compound	space group	case	theory	remark	result
orthorhombic ScNi3B2	Imma, #74	-	GGA-PBEsol	-	density of electronic states g(E) within roughly 0.4 eV on either side of the Fermi level 0.551 states/eV per atom
orthorhombic Pb3SnS4	Pmn21, #31	-	GW (G0W0 from r2SCAN)	-	computed maximum gap around the Fermi energy 1.038 eV; computed HOMO-LUMO gap 1.038 eV
trigonal Ta2WMoC4 (11-20) surface	P3m1, #156	4.4 Å thick layer	GGA-PBEsol	-	vacuum work function 4.27 eV
tetragonal Zr8Cu (001) surface	I4/mmm, #139	4.2 Å thick layer	MEAM (force field)	-	surface energy γ 2.31 J/m^2
Hf4SiN3	P63/mmc	C substituting for N (site 1 of 2), 1 in 18	r2SCAN-L	doubtful: the k-mesh, or the interpolation on it, may be too coarse	density of electronic states g(E) within roughly 0.4 eV on either side of the Fermi level 0.354 states/eV per atom
tetragonal Ti2Nb2CN3	P4mm, #99	-	PBEsol+DMFT	-	computed band gap 0.00 eV
tetragonal Ti3Pd5	P4/mmm, #123	Cr_Ti (next to 10 Pd and 4 Ti), substituted fraction x = 1/12	r²SCAN	-	substitution energy 1.58 eV
Hf3TiCr2Si4	Amm2	-	GGA-PBEsol	-	heat of formation -0.68 eV/atom
Au3InGaSn	P21/m	neutral Sn-on-Ga antisite, 24-atom cell	r²SCAN	-	average outward relaxation of the first-neighbor shell around the defect 0.136 Å; max. displacement of host atoms 0.184 Å
monoclinic Hg2Ge2P3As	C2, #5	Si_P (site 2 of 2), substituted fraction x = 1/12	r²SCAN	-	substitution energy 0.99 eV
tetragonal Ag2Fe2Rh8AlGa3	I4/mmm, #139	-	r²SCAN	doubtful: it includes the strain energy of another functional's geometry	mixing enthalpy with respect to P4/mmm AgFeRh4Al2 and P4/mmm AgFeRh4Ga2 -4.774 meV/atom
AlOCl	-	neutral V_Cl in a sheet, 24 atoms per supercell	MS2	doubtful	ionization energy 6.06 eV
orthorhombic K4Ag2SbBi	Amm2, #38	neutral Bi_Sb, relative to the pure elements, supercell of 32 atoms	r2SCAN+rVV10	-	ΔEf 0.35 eV
hexagonal Hf2Fe3Al	P63/mmc, #194	Mo_Hf, substituted fraction x = 1/12	AM05	-	density of electronic states g(E) within roughly 0.4 eV on either side of the Fermi level 0.734 states/eV per atom; spin polarisation near the Fermi level 5.21 %; net magnetic moment of the simulation cell (spin only) 21.43 μ_B; max. atomic spin moment ms 1.450 μ_B
cubic ErPtSb (110) surface	F-43m, #216	4.6 Å thick layer	r²SCAN	-	vacuum work function 3.57 eV
MnFe2PdNi2	-	(110) film, ~7 Å thick, outermost Mn replaced by Co	HSE06	doubtful	vacuum work function 4.29 eV
rhombohedral KAsF6 (11-20) surface	R-3m, #166	15.0 Å thick layer	rVV10	-	ionization energy 9.62 eV
trigonal Zn8SSe7	P3m1, #156	neutral V_Se (site 7 of 7), relative to the pure elements, supercell of 48 atoms	GGA-PBEsol	-	ΔEf 3.50 eV
cubic Hf4Ag3AuCu16	P-43m, #215	-	GGA-PBEsol	-	computed band gap 0.00 eV
tetragonal Ti5Ru4Zn	P4/mmm, #123	neutral V_Ru (site 2 of 2), relative to the pure elements, supercell of 40 atoms	OFR2	doubtful: it includes the strain energy of another functional's geometry	ΔEf 3.06 eV
rhombohedral CrZrCN (11-20) surface	R3m, #160	4.7 Å thick layer	GGA-PBEsol	not the ground state	surface energy γ 2.64 J/m^2
Nb2C	P-3m1	Y substituting for Nb, 1 in 18	r2SCAN+D3(BJ)-ATM	-	substitution energy 1.58 eV
tetragonal Mg2SSe (110) surface	I-42d, #122	8.2 Å thick layer	PBEsol+D3(BJ)	-	surface energy γ 0.78 J/m^2
tetragonal TaIr	P4/mmm, #123	neutral Ta_Ir, 32 atoms per supercell	vdW-DF-cx	-	density of electronic states g(E) within roughly 0.4 eV on either side of the Fermi level 0.676 states/eV per atom
orthorhombic RbSrCl3	Pnma, #62	-	r²SCAN	-	effective mass of electrons 0.43 m0
orthorhombic Ti3VC3	Cmcm, #63	neutral Vac_Ti (site 2 of 2), 28 atoms per supercell	r²SCAN	-	average outward relaxation of the first-neighbor shell around the defect 0.056 Å; max. displacement of host atoms 0.087 Å
orthorhombic Sr2PtPd3Si4	C222, #21	Ag_Pd (4-fold site), substituted fraction x = 1/9	GAM	-	density of electronic states g(E) within roughly 0.4 eV on either side of the Fermi level 0.469 states/eV per atom
monoclinic CsAlSe2 (001) surface	C2/c, #15	11.1 Å thick layer	HSE06	-	ionization energy 5.74 eV
cubic K5Li3O4	P-43m, #215	-	TPSSh	doubtful: it includes the strain energy of another functional's geometry	mixing enthalpy with respect to Fm-3m Li2O and Fm-3m K2O 338.5 meV/atom
ScCo4Sb2	P42/mnm	(100) surface, 10.9 Å film	HSE06	-	density of electronic states g(E) within roughly 0.2 eV on either side of the Fermi level 0.180 states/eV per atom; spin polarisation near the Fermi level 26.41 %; max. atomic spin moment ms 2.140 μ_B
trigonal Hf5Se7Te3	P3m1, #156	neutral V_Te (site 3 of 3), 45 atoms per supercell	r2SCAN+D3(BJ)	-	density of electronic states g(E) within roughly 0.4 eV on either side of the Fermi level 0.285 states/eV per atom
tetragonal Mg2CdZnS4	I-42m, #121	-	HSE06	-	computed maximum gap around the Fermi energy 3.465 eV; computed HOMO-LUMO gap 3.465 eV